Simulation summary

1. monoclinic PbCd3Se2S2 [C2], +3% shear strain between [001] and [010]: r²SCAN softest optical mode frequency at q = 0 (negative if unstable) 35.33 cm⁻¹
2. orthorhombic SnSi3 [Imm2], -0.8% uniaxial strain along [001]: GFN1-xTB (tight binding) softest optical mode frequency at q = 0 (negative if unstable) 35.32 cm⁻¹
3. full-Heusler ZrRu2Sn, +1% biaxial strain in the (001) plane: HISS softest optical mode frequency at q = 0 (negative if unstable) 187.6 cm⁻¹
4. rhombohedral Pb3ZnSnTe5 [R3m], on the lattice of Pb3CdSnTe5: r²SCAN softest optical mode frequency at q = 0 (negative if unstable) -50.53 cm⁻¹